We ran DFT (LDA) on polar orthorhombic (Pca21) ZrO2 with Sc on 6.25% of the cation sites and compensating vacancies on 1.56% of the O sites (zero stress, single Zr30Sc2O63 SQS, homogeneous polarization switching via Pbcm, O ions crossing the cation planes) (remark: not checked against measurements) and found that its ferroelectric switching energy barrier is 133.3 meV per formula unit, its E_reversed − E_initial (dopants fixed in place) is 1.5 meV per formula unit and its half of the polarisation reversal 2P_s along the c-axis is 66.4 μC/cm2.
When H2S on θ = 0.5 ML O (threefold hollows, 2×1) on Mo(110) (coverage 0.89 per nm², reacted: split into SH (on Mo) and H (on Mo), 1 S-H bond opened) is calculated with r2SCAN+rVV10 (remark: not checked against measurements; other products may be lower), the E_ads for reactive adsorption from the gas phase (negative if exothermic) is -1.94 eV.
When a surface Hf atom (bonded to 6 O, and to O of the adsorbate; 1.6 Å below the adsorbate-free surface's top heavy atom) beside reacted acetylacetone (enol) (split into C5H7O2 (on Hf) and H (on N)) on aminated m-HfO2(001) surface with bridging NH2 and bridging OH coverages of 3.8 and 3.8 nm⁻², respectively (adsorption density 0.95 nm⁻²) is calculated with HSE06 ΔSCF on r2SCAN+rVV10 geometries (remark: its lab check passed, but had no case like this; the surface is metastable, as it has a lower form; other products may be lower; less sure for a transition metal in a compound), the Hf 4f7/2 binding energy shift relative to the substrate peak is 0.09 eV.
When hexagonal rhenium diboride [P6_3/mmc] (r2SCAN lattice parameters and atomic positions) is calculated with DFT (PBEsol), the ballistic conductance per unit area across the (0001) plane is 0.907 ×10¹⁵ S/m², the ballistic conductance per unit area across the (10-10) plane is 0.473 ×10¹⁵ S/m², the ballistic conductance per unit area across the (11-20) plane is 0.465 ×10¹⁵ S/m² and the ballistic conductance per unit area across the (10-11) plane is 0.585 ×10¹⁵ S/m².
We ran r2SCAN+rVV10 on an isolated platinum adatom on the (100) surface of copper subjected to 1.5% tensile biaxial strain and found that its shortest adatom–Cu bond length at the saddle point of the hop with the lowest activation energy is 2.33 Å, its height above the topmost atom of the clean surface at the saddle point of the lowest-barrier hop is 1.72 Å, its Bader charge at the transition state of the lowest-barrier hop is -0.52 e and its magnitude of the Hirshfeld atomic spin population N↑ − N↓ of the adatom at the easiest hop's saddle point is 0.00 μ_B.
We ran hybrid DFT (HSE06) on interstitial chromium in diamond cubic silicon (charge +1, spin 5/2, about Td symmetry, nucleus: Cr with 10 Si at 2.47 to 2.76 Å, part of the defect and with the most spin) (remark: transition-metal guests' couplings missed their lab check; the orbital term is left out, and may be large) and found that its isotropic component of the chromium-53 hyperfine tensor is 17.8 MHz and its ⁵³Cr dipolar hyperfine coupling A_dip (A∥ = A_iso + 2A_dip) is 0.00 MHz.
We ran r2SCAN+rVV10 on the reaction O-H* + Hf(MeCp)2Me(OMe) → O-Hf(MeCp)2(OMe)* + CH4 (first ligand exchange) on SiO2(101) surface (α-cristobalite) bearing 4.9 OH/nm² as single silanols (slab model with a 1.63 nm² lateral cell) and found that its transition-state interatomic distance of the H–C bond made in the reaction is 1.35 Å, its transition-state interatomic distance of the Hf–O bond made in the reaction is 3.38 Å, its R(O-H) in the transition-state geometry, bond broken is 1.29 Å, its R(Hf-C) in the transition-state geometry, bond broken is 2.39 Å and its lower bound on the TS imaginary frequency is 1058 1/cm.
We ran rev-vdW-DF2 on adsorbed Ni(CH3N(CH3)CHCH(CH3)O) fragment on the Si-terminated (111) facet of NiSi2 and found that its adsorbate Ni–N bond length is 2.07 Å and its maximum C–N bond distance in the adsorbate is 1.52 Å.
We ran B2GP-PLYP-D3(BJ)//ωB97X-D3(BJ) on the unimolecular gas-phase decomposition of C3F8 to C2F5 + CF3 (parent molecule: octafluoropropane) (remark: not checked against measurements) and found that its D_0 is 3.80 eV.
We ran DD-PBE0 on HSE06 geometries on interstitial nickel in 4H-silicon carbide (4H polytype, charge +2, spin 1, about C3v symmetry, nucleus: C with 4 Si at 1.88 to 1.90 Å, 5.0 Å from the atom with the most spin, mean of 6 alike) and found that its isotropic HFCC for ¹³C is 1.61 MHz, its anisotropic ¹³C HFC A_aniso (A∥ = A_iso + 2A_aniso) is 0.33 MHz and its spin density integrated over the atom's Voronoi cell is 0.005 electrons.
When dissociative electron attachment to gas-phase IrO2H yielding IrO2⁻ + H is calculated with r2SCAN-D4//ωB97X-D3(BJ) (remark: not checked against measurements), the reaction threshold energy from thermochemistry at 0 K is 0.18 eV.
When the S_Al defect 4.2 Å beneath the Al/Ni-terminated (110) surface of NiAl is calculated with r2SCAN+rVV10 on rescaled rev-vdW-DF2 geometries (remark: the same calculation in rev-vdW-DF2 missed its lab check on pure metals), the incorporation energy of S in place of Al (vs. gaseous H2S less H2 for S, crystalline Al for the removed atom) is 2.81 eV.
We ran ωB97M-V//ωB97X-D3(BJ) on the gas-phase reaction Cu(allyl) → Cu + allyl (remark: not checked against measurements) and found that its D_0 is 1.80 eV.
We ran a mean-field microkinetic model on optB88-vdW//rev-vdW-DF2 (worse than guessing on published processes) on thermal ALD of Ir on Ir(111) from Ir(acac)(CO)2, then CH3CH2OH (doses: 10 Pa for 2 s then 100 Pa for 10 s, with 5 s purges, acac: acetylacetonate) (remark: this model missed its lab check; the model has no sink for the precursor's carbon, so any that stays limits growth; unlimited, CVD-like growth from an endless supply of gas, with solid C favoured) and found that its net Ir deposition per ALD cycle at 300 °C is 0.59 atoms/nm² and its net Ir deposition per ALD cycle at 400 °C is 8.3 atoms/nm².
When an unsupported 12-cation-layer (011) slab cleaved from ferroelectric o-Hf0.5Zr0.5O2 (Pca21) (polar axis [001], Hf planes alternating with Zr planes, adsorbed F⁻ (positive face) and F on O sites (negative face), each at a coverage of 1 per 37 Å²) is calculated with one-shot HSE06 on r2SCAN+rVV10 orbitals and geometries (remark: not checked against measurements; rough, as the bare film leaves this phase), the per-pair energy of placing charges on the bare film's surfaces by reaction with HF and elimination of H2O (negative means energetically favourable) is -2.216 eV.
We ran ωB97M-V//ωB97X-D3(BJ) on the reaction Ru(O)H(g) + e⁻ → RuH⁺(g) + O(g) + 2e⁻ (remark: not checked against measurements; a ground state's spin is unsure) and found that its reaction threshold energy from thermochemistry at 0 K is 12.93 eV.
When polar orthorhombic (Pca21) ZrO2 with Sc on 6.25% of the cation sites and compensating vacancies on 1.56% of the O sites (clamped to the polar phase's (001) plane at +2% biaxial strain, in its own lowest orientation, one quasi-random Zr30Sc2O63 cell) is calculated with r2SCAN+rVV10, the unit-cell volume per cation site is 34.63 Å3 and the mean of the two in-plane normal stresses (positive in tension) is 5.7 GPa.
When the Σ17 (223)[1-10] symmetric tilt grain boundary in fluorite CoSi2 is calculated with DFT (r2SCAN) (remark: not checked against measurements; may include another fault beside the boundary; a lower structure may exist; may depend on the cell's size; the boundary is a wide layer), the γGB is 1.354 J/m^2 and the area-normalized excess volume is 0.14 Å.
When an O atom (bonded to 2 Ga and 1 Zn; 2.97 Å from the defect) at interstitial H (charge +1; as a hydroxyl; nearest metals In at 2.6 Å, Ga at 2.6 Å, In at 2.8 Å, In at 3.1 Å and In at 3.1 Å) in non-crystalline In–Ga–Zn oxide with [In]:[Ga]:[Zn] = 3:2:1 is calculated with HSE06 on r2SCAN geometries (remark: such values missed their lab check; a learned potential made the glass; includes a lasting rearrangement of the glass), the ¹⁷O quadrupolar coupling constant C_Q is 4.60 MHz.
When the etch step *NH + HF(g) → F (on 1 Si) + *NH-H (HF splitting its H-F bond; once the site has reacted with 1 HF) on bare (0001) surface of β-Si3N4 (simulation box with 1.50 nm² in-plane area) is calculated with HSE06-D3(BJ)//r2SCAN+rVV10 (remark: not checked against measurements; the surface is metastable, as it has a lower form), the energy change on adsorption of the intact reactant (negative if bound) is -0.53 eV and the reaction energy ΔEr (product relative to isolated reactants) is -2.65 eV.
We ran DFT (r2SCAN) on polar orthorhombic (Pca21) ZrO2 with Y on 6.25% of the cation sites and compensating vacancies on 1.56% of the O sites ((001) layer under equibiaxial strain of -1%, one Zr30Y2O63 special quasi-random cell, domain-wall-free switching through Pbcm with oxygen displaced across the cation layers) (remark: the same calculation in r2SCAN+rVV10 missed its lab check; real films switch at far lower fields) and found that its Ec,int from the path's maximum slope, forward direction is 15.9 MV/cm and its intrinsic coercive field for backward switching, from the steepest slope of the energy path is 15.3 MV/cm.
When the O-site F dopant in amorphous InGaZnO (In/Ga/Zn = 1/1/2) (oxygen position formerly bound to zinc at 1.94 and 2.00 Å, indium at 2.12 Å and gallium at 2.14 Å, Fermi level at the bottom of the conduction band, relative to half a molecule each of F2 and O2) is calculated with DD-PBE0 (remark: a learned potential made the glass; not checked against measurements; one site in one model), the energy of formation for charge state -1 is 0.23 eV.
We ran HSE06 on r2SCAN geometries on nitrogen-doped 4H-SiC (P6_3mc) with [N_Si] = 7.6×10²⁰ cm⁻³ (1.56% of that sublattice) (periodic supercell, dopant charge state q = 0, k site next to 4 C, undoped r2SCAN cell parameters, site point group Cs, SOC not included) (remark: not checked against measurements) and found that its computed band gap Eg of the undoped host is 3.136 eV.
We ran ωB97X-D3(BJ) on gaseous Mo(CO)4(NH3) (name: amminetetracarbonylmolybdenum) and found that its ZPE correction is 1.948 eV.